{"compound": "H2O impurity (one molecule, intact or as two OH) in underdense amorphous InGaZnO4 (5.53 g/cm³)", "system": "at a site beside a void where it rests at charge 0 as two hydroxyls, with O bonded to Zn at 1.92 Å, In at 2.13 Å, and O bonded to Zn at 1.89 Å, Zn at 1.93 Å", "method": "HISS", "remark": "a learned potential made the glass; not checked against measurements, and a related check on crystals missed; one site in one model", "energy of the dissociated state (two OH groups) relative to the molecular state [eV]": -0.28}